Calculated properties

AcSnRuO₆ [P3̄1c]
functional: r2SCAN
largest spin moment within a sphere: 1.60 μB

Li₂PuPN [I4/mcm]
functional: r2SCAN
largest spin moment within a sphere: 3.73 μB